Calculated properties

gaseous Te(OH)(OtBu)⁻, doublet, anion of: (tert-butoxo)(hydroxo)tellurium; ωB97X-D3(BJ); Te partial atomic charge (Hirshfeld): -0.08 e; Hirshfeld charge on the OH ligand: -0.39 e; total Hirshfeld charge of the OC(CH₃)₃ fragment: -0.54 e; Te Hirshfeld spin population: 0.77; integrated spin density on the OH ligand (Hirshfeld partitioning): 0.11; tert-butoxo ligand spin population (Hirshfeld analysis): 0.12
gaseous Te(NH2)(NEt2), name: amido(diethylamido)tellurium; ωB97X-D3(BJ); Te partial atomic charge (Hirshfeld): 0.23 e; Hirshfeld group charge q(NH2) of the amido ligand: -0.11 e; net charge on the diethylamido moiety from Hirshfeld population analysis: -0.12 e